First-principles data

GGA-PBE gives a SnAlY2Ge2(100) slab (space group C2/m, no. 12) (10.4 Å film) a mean nearest-neighbour distance of 2.861 Å, a slab thickness d between the centres of the outermost atoms of 8.460 Å and a shortest interatomic distance d_min of 2.754 Å.

GGA-PBE predicts that a FeCo(010) slab (space group Cmmm, no. 65) (4.0 Å film) has a mean nearest-neighbour distance of 2.392 Å, a slab thickness d between the centres of the outermost atoms of 2.062 Å and a shortest interatomic distance d_min of 2.330 Å.

GGA-PBE predicts that a ScInCu2O4(11-20) slab (space group P-3m1, no. 164) (5.0 Å film) has a mean nearest-neighbour distance of 1.897 Å, a slab thickness d between the centres of the outermost atoms of 3.351 Å and a shortest interatomic distance d_min of 1.827 Å.

PBE+D3(BJ) gives a sheet of GaTeCl (space group Pnnm, no. 58) (2 layers) a mean nearest-neighbour distance of 2.367 Å, a thickness between the outermost atoms of 12.38 Å and an average interlayer spacing of 7.198 Å.

DFT-LDA predicts that the (001) surface of β-Ga2O3 (space group C2/m) (16.8 Å film) has a mean nearest-neighbour distance of 1.833 Å, a slab thickness d between the centres of the outermost atoms of 15.84 Å and a shortest interatomic distance d_min of 1.775 Å.

r²SCAN gives a wurtzite indium arsenide(11-20) slab (10.7 Å film) a mean nearest-neighbour distance of 2.626 Å, a slab thickness d between the centres of the outermost atoms of 9.066 Å and a shortest interatomic distance d_min of 2.594 Å.

r²SCAN predicts that a GaIn2P3(010) slab (space group Imm2, no. 44) (6.1 Å film) has a mean nearest-neighbour distance of 2.446 Å, a slab thickness d between the centres of the outermost atoms of 4.312 Å and a shortest interatomic distance d_min of 2.411 Å.

GGA-PBEsol predicts that the (100) surface of MoGeSi (space group Pnma) (6.2 Å film) has a mean nearest-neighbour distance of 2.506 Å, a slab thickness d between the centres of the outermost atoms of 5.119 Å and a shortest interatomic distance d_min of 2.461 Å.

GGA-PBEsol predicts that a wurtzite gallium arsenide(10-10) slab (13.8 Å film) has a mean nearest-neighbour distance of 2.438 Å, a slab thickness d between the centres of the outermost atoms of 12.11 Å and a shortest interatomic distance d_min of 2.376 Å.

GGA-PBE predicts that a TaPb2YO6(010) slab (space group Amm2, no. 38) (6.2 Å film) has a mean nearest-neighbour distance of 2.065 Å, a slab thickness d between the centres of the outermost atoms of 5.193 Å and a shortest interatomic distance d_min of 1.775 Å.

GGA-PBEsol gives an ordered SnSe0.2Te0.8(11-20) slab (space group R-3m, no. 166) (8.8 Å film) a mean nearest-neighbour distance of 2.908 Å, a slab thickness d between the centres of the outermost atoms of 6.857 Å and a shortest interatomic distance d_min of 2.764 Å.

GGA-PBE predicts that the (10-10) surface of Ga5AlN6 (space group P31m) (14.4 Å film) has a mean nearest-neighbour distance of 1.914 Å, a slab thickness d between the centres of the outermost atoms of 12.89 Å and a shortest interatomic distance d_min of 1.848 Å.

GGA-PBEsol gives a sheet of B6P5N a mean nearest-neighbour distance of 1.703 Å, a thickness between the outermost atoms of 0.000 Å, a lattice parameter along the a axis of 6.184 Å, a cell parameter along the b axis of 8.167 Å, an average distance from N to its 3 nearest neighbors of 1.502 Å and an average distance from P to its 3 nearest neighbors of 1.847 Å.

GGA-PBE predicts that a rhombohedral GST124(10-11) slab (11.2 Å film) has a mean nearest-neighbour distance of 2.882 Å, a slab thickness d between the centres of the outermost atoms of 11.51 Å and a shortest interatomic distance d_min of 2.724 Å.

GGA-PBE gives an ordered AlAs0.5Sb0.5(11-20) slab (space group P3m1, no. 156) (4.2 Å film) a mean nearest-neighbour distance of 2.480 Å, a slab thickness d between the centres of the outermost atoms of 2.909 Å and a shortest interatomic distance d_min of 2.424 Å.

GGA-PBE gives a fluorite-type CuAl2(110) slab (space group Fm-3m, no. 225) (12.3 Å film) a mean nearest-neighbour distance of 2.505 Å, a slab thickness d between the centres of the outermost atoms of 10.28 Å and a shortest interatomic distance d_min of 2.502 Å.

GGA-PBEsol gives an AlFe2B2 MAB phase(100) slab (8.7 Å film) a mean nearest-neighbour distance of 1.976 Å, a slab thickness d between the centres of the outermost atoms of 7.284 Å and a shortest interatomic distance d_min of 1.748 Å.

GGA-PBEsol gives a rock-salt magnesium sulfide(001) slab (15.5 Å film) a mean nearest-neighbour distance of 2.556 Å, a slab thickness d between the centres of the outermost atoms of 13.11 Å and a shortest interatomic distance d_min of 2.496 Å.

GGA-PBEsol gives a (100) film of NiTh (about 14 Å thick, with Zr for the outermost Th) a mean nearest-neighbour distance of 2.659 Å, a thickness between the outermost atoms of 12.07 Å and a shortest interatomic distance between a substituted site and the remainder of the film of 2.521 Å.

DFT-LDA gives the (100) surface plane of niobium diarsenide (NbAs2) (space group C2/m, no. 12) (12.1 Å film) a mean nearest-neighbour distance of 2.591 Å, a slab thickness d between the centres of the outermost atoms of 10.40 Å and a shortest interatomic distance d_min of 2.513 Å.

GGA-PBEsol gives the (11-20) surface of Zr2IrAuSn2 (space group R3m) (4.5 Å film) a mean nearest-neighbour distance of 2.624 Å, a slab thickness d between the centres of the outermost atoms of 2.752 Å and a shortest interatomic distance d_min of 2.459 Å.

GGA-PBEsol gives a wurtzite cadmium oxide(10-10) slab (12.6 Å film) a mean nearest-neighbour distance of 2.137 Å, a slab thickness d between the centres of the outermost atoms of 10.51 Å and a shortest interatomic distance d_min of 2.077 Å.

GGA-PBE predicts that the (001) surface of anatase HfO2 (space group I41/amd) (5.3 Å film) has a mean nearest-neighbour distance of 2.072 Å, a slab thickness d between the centres of the outermost atoms of 3.675 Å and a shortest interatomic distance d_min of 2.062 Å.

GGA-PBE predicts that the (010) surface plane of güggenite (Cu2MgO3) (19.0 Å film) has a mean nearest-neighbour distance of 1.959 Å, a slab thickness d between the centres of the outermost atoms of 17.16 Å and a shortest interatomic distance d_min of 1.906 Å.

PBE+D3(BJ) gives a sheet of ordered Hf0.5Zr0.5S2 (space group C2/m, no. 12) (4 layers) a mean nearest-neighbour distance of 2.540 Å, a thickness between the outermost atoms of 20.15 Å and an average interlayer spacing of 5.742 Å.

GGA-PBE predicts that a (001) film of manganese(II) oxide (MnO) (about 11 Å thick, with Co for the outermost Mn) has a mean nearest-neighbour distance of 2.047 Å, a thickness between the outermost atoms of 8.425 Å and a shortest interatomic distance between a substituted site and the remainder of the film of 2.175 Å.

GGA-PBE predicts that an AgLi(001) slab (space group I4_1/amd, no. 141) (7.5 Å film) has a mean nearest-neighbour distance of 2.782 Å, a slab thickness d between the centres of the outermost atoms of 6.155 Å and a shortest interatomic distance d_min of 2.765 Å.

GGA-PBEsol predicts that a (10-10) film of AlCu (about 7 Å thick ({211} on the underlying cubic axes), with Ag for the outermost Cu) has a mean nearest-neighbour distance of 2.499 Å, a thickness between the outermost atoms of 6.990 Å and a shortest interatomic distance between a substituted site and the remainder of the film of 2.585 Å.

GGA-PBEsol predicts that a MnCoN2(11-20) slab (space group R3m, no. 160) (8.9 Å film) (remark: doubtful) has a mean nearest-neighbour distance of 1.759 Å, a slab thickness d between the centres of the outermost atoms of 7.638 Å and a shortest interatomic distance d_min of 1.681 Å.

GGA-PBE gives a W2Ti(100) slab (space group C2/m, no. 12) (3.9 Å film) a mean nearest-neighbour distance of 2.553 Å, a slab thickness d between the centres of the outermost atoms of 2.505 Å and a shortest interatomic distance d_min of 2.358 Å.

GGA-PBE predicts that the (11-20) surface of Cd5SSe2Te2 (space group R3m) (4.5 Å film) has a mean nearest-neighbour distance of 2.626 Å, a slab thickness d between the centres of the outermost atoms of 3.115 Å and a shortest interatomic distance d_min of 2.483 Å.

GGA-PBEsol predicts that a T′-lanthanum cuprate(100) slab (space group I4/mmm, no. 139) (4.0 Å film) has a mean nearest-neighbour distance of 2.097 Å, a slab thickness d between the centres of the outermost atoms of 2.015 Å and a shortest interatomic distance d_min of 1.865 Å.